OFR2 predicts that Ti2ZrMoN4 (P-6m2) has a volume of 10 Å³ per atom. PBEsol gives wurtz-stannite Ag2ZnSiS4 (+2% biaxial strain in the (001) plane, other dimensions held) (remark: doubtful) a mean electronic relative permittivity of 6.727 and a long-wavelength refractive index (mean over directions) of 2.594.